First-principles data

Q: What does r2SCAN give for the (321) surface plane of CoFe8 (I4/mmm, #139)?
A: The work function is 4.05 eV.

Q: What does r2SCAN give for the (021) surface plane of Ga2Cu5Pd (Pbam, #55)?
A: The work function is 4.60 eV.

Task: estimate the r2SCAN result for the (01-12) surface of Ag6Au7 (R-3m).
Answer: work function 4.77 eV

Task: estimate the r2SCAN result for the (021) surface of Ca2Ni3Si5 (Ibam) (no spin).
Answer: work function 3.98 eV

Task: estimate the r2SCAN result for the (01-12) surface of Hf5Al2C3 (R-3m).
Answer: work function 3.79 eV

Task: estimate the r2SCAN result for the (100) surface of Ta6Mo (C2/m).
Answer: work function 4.12 eV

Task: estimate the r2SCAN+rVV10 result for the (021) surface of ThSn2 (Cmcm).
Answer: work function 4.37 eV

Q: What does r2SCAN give for the (001) surface plane of GaCo4Fe2Si (P4/mmm, #123)?
A: The work function is 4.15 eV.

Task: estimate the r2SCAN result for the (112) surface plane of GaIr2CaSi (P4/nmm, #129).
Answer: work function 4.22 eV

Task: estimate the r2SCAN result for the (001) surface plane of Sn2Sc2Ca2O (I4/mmm, #139).
Answer: work function 2.93 eV

Task: estimate the r2SCAN result for the (110) surface plane of Au2Nb3 (I4/mmm, #139).
Answer: work function 4.66 eV

Task: estimate the r2SCAN result for the (111) surface plane of Cd2Au3Ba (Cmcm, #63).
Answer: work function 4.07 eV